Calculated properties

r2SCAN gives a Ga atom (bonded to 4 O; to 5 O without the defect; 2.21 Å from the defect) at an O vacancy (charge +2; the missing O was bonded to 1 In, 1 Ga and 2 Zn; nearest metals Ga at 2.2 Å, In at 2.4 Å, Zn at 2.7 Å, Zn at 2.9 Å and Ga at 3.3 Å) in amorphous InGaZnO4 (cooled at 270 K/ps) (remark: such values missed their lab check; a learned potential made the glass) a ⁷¹Ga quadrupolar coupling constant C_Q of 17.2 MHz and a quadrupole asymmetry parameter η of 0.77.